First-principles data

1. BaSc2FeO6 in R-3, #148, strained +0.75% in shear between [0001] and [1-100]: CHGNet 0.3.0 (machine-learned potential) E_strain 0.066 meV/atom, shear component of the stress tensor 0.189 GPa
2. BaSn2Te3 in P-3m1, #164, +1.2% [0001] uniaxial strain: DFT-r2SCAN E_strain 0.626 meV/atom, uniaxial stress (tension positive) 0.490 GPa
3. MgPb3S3Se in R3m, +4.5% biaxial strain in the (0001) plane, other dimensions held: PET-MAD-S 1.6 (machine-learned potential) E_strain 36.53 meV/atom, ⟨σ_∥⟩ (tension positive) 4.753 GPa
4. Sr2Sc2O5 in P4/mmm, #123, under biaxial strain of -1.5% in the (100) plane: DFT-r2SCAN E_strain 2.241 meV/atom, ⟨σ_∥⟩ (tension positive) -1.839 GPa
5. V3Co7 in C2/m, #12, under biaxial strain of -0.5% in the (100) plane: PET-OMAD-S (machine-learned potential) E_strain 0.799 meV/atom, ⟨σ_∥⟩ (tension positive) -2.401 GPa
6. B3N2As in R32, -2.25% biaxial strain in the (0001) plane, other dimensions held: GFN1-xTB (tight binding) (remark: doubtful: it relaxed to a cell whose proportions differ from the given one's by over 8%) E_strain 17.02 meV/atom, ⟨σ_∥⟩ (tension positive) -10.66 GPa
7. Zr8W in I4/mmm, #139, under biaxial strain of +1% in the (001) plane: PET-MAD-S 1.6 (machine-learned potential) E_strain 1.070 meV/atom, ⟨σ_∥⟩ (tension positive) 0.827 GPa
8. TiCoRhSi in Cmmm, #65, under biaxial strain of -1% in the (001) plane: PET-OMat-S (machine-learned potential) E_strain 3.022 meV/atom, ⟨σ_∥⟩ (tension positive) -3.759 GPa
9. CoCu6Al7 in P2/m, #10, under biaxial strain of +1.5% in the (001) plane: DFT-r2SCAN (remark: doubtful) E_strain 2.365 meV/atom
10. zinc orthosilicate-V in Imma, #74, (100) in-plane biaxial strain of -3.6%, no out-of-plane cell relaxation: DFT-r2SCAN E_strain 38.53 meV/atom, ⟨σ_∥⟩ (tension positive) -18.64 GPa
11. ScPt2Ga7 in I4/mmm, #139, under biaxial strain of -2.4% in the (110) plane: DFT-r2SCAN (remark: doubtful) E_strain 9.422 meV/atom
12. bismuth oxytelluride in I4/mmm, #139, strained +1.5% in shear between [100] and [001]: DFT-r2SCAN E_strain 0.337 meV/atom, shear component of the stress tensor 0.359 GPa
13. Fe5Co3PtNi in P4mm, #99, -1% [110] uniaxial strain: MACE-MPA-0 (machine-learned potential) (remark: doubtful: it relaxed to a cell whose proportions differ from the given one's by over 8%) E_strain 0.390 meV/atom, uniaxial stress (tension positive) -1.012 GPa
14. Cd2Sn2PSb3 in C2, #5, under biaxial strain of +2.4% in the (001) plane: DFT-PBEsol E_strain 7.480 meV/atom, ⟨σ_∥⟩ (tension positive) 1.611 GPa
15. NpCo2 in Fd-3m, +1.5% biaxial strain in the (001) plane: MACE-MPA-0 (machine-learned potential) E_strain 1.480 meV/atom, ⟨σ_∥⟩ (tension positive) 1.051 GPa
16. Sn3Pb3STe5 in Cm, #8, (001) in-plane biaxial strain of -2.4%, no out-of-plane cell relaxation: DFT-PBEsol (remark: doubtful: two programs disagree under PBEsol) E_strain 14.64 meV/atom
17. rock salt cadmium(II) sulfide in Fm-3m, #225, under biaxial strain of +1.2% in the (111) plane: PET-MAD-S 1.6 (machine-learned potential) E_strain 2.455 meV/atom, ⟨σ_∥⟩ (tension positive) 1.599 GPa
18. GeSi5 in P-3m1, #164, +2% [0001] uniaxial strain: Tersoff (force field) E_strain 4.121 meV/atom, uniaxial stress (tension positive) 3.229 GPa
19. C15 TiCr2, -1.2% [111] uniaxial strain: DFT-PBEsol E_strain 1.344 meV/atom, uniaxial stress (tension positive) -2.680 GPa
20. V2TiSi2C5 in P3m1, #156, under biaxial strain of +1% in the (0001) plane: mBEEF E_strain 2.783 meV/atom, ⟨σ_∥⟩ (tension positive) 4.218 GPa
21. Ti4NiGaN2 in P-6m2, -1.5% uniaxial strain along [1-100], other dimensions held: PET-OMat-S (machine-learned potential) E_strain 2.670 meV/atom, uniaxial stress (tension positive) -4.495 GPa
22. cubic potassium chlorostannate, under biaxial strain of +1% in the (001) plane: DFT-PBEsol E_strain 0.056 meV/atom, ⟨σ_∥⟩ (tension positive) 0.205 GPa
23. mercury(II) telluride in F-43m, #216, (110) in-plane biaxial strain of -3%, no out-of-plane cell relaxation: PET-MAD-S 1.6 (machine-learned potential) E_strain 17.70 meV/atom, ⟨σ_∥⟩ (tension positive) -2.916 GPa
24. Ge13SiC2 in Cm, #8, [001] axis strained by -3%, remaining dimensions unchanged: DFT-r2SCAN E_strain 9.890 meV/atom, uniaxial stress (tension positive) -5.591 GPa
25. alpha-plumbic oxide, [100] axis strained by -2.4%, remaining dimensions unchanged: DFT-PBEsol E_strain 5.318 meV/atom, uniaxial stress (tension positive) -4.747 GPa
26. Au2Ag6Bi in Immm, #71, strained +1.5% in shear between [100] and [001]: PET-MAD-S 1.6 (machine-learned potential) E_strain 0.352 meV/atom, shear component of the stress tensor 0.400 GPa
27. Fe2CoNi in P4/mmm, #123, under biaxial strain of -1.5% in the (110) plane: MACE-MPA-0 (machine-learned potential) E_strain 6.097 meV/atom, ⟨σ_∥⟩ (tension positive) -5.738 GPa
28. Nb5Ag2 in I4/mmm, #139, (110) in-plane biaxial strain of +2.4%, no out-of-plane cell relaxation: PET-OMat-S (machine-learned potential) E_strain 17.59 meV/atom, ⟨σ_∥⟩ (tension positive) 6.043 GPa
29. VCrB2 in Amm2, #38, under biaxial strain of +0.75% in the (001) plane: PET-OMAD-S (machine-learned potential) E_strain 1.797 meV/atom, ⟨σ_∥⟩ (tension positive) 4.448 GPa
30. Hf4BC3 in Pm-3m, +2.4% uniaxial strain along [111]: PET-MAD-S 1.6 (machine-learned potential) E_strain 7.720 meV/atom, uniaxial stress (tension positive) 8.192 GPa
31. Ta7Co6 mu phase, under biaxial strain of -0.5% in the (0001) plane: SevenNet-l3i5 (machine-learned potential) E_strain 0.707 meV/atom, ⟨σ_∥⟩ (tension positive) -1.569 GPa
32. Np2Te5 in P42/nmc, #137, +0.5% [110] uniaxial strain: PET-OMat-S (machine-learned potential) E_strain 0.096 meV/atom, uniaxial stress (tension positive) 0.223 GPa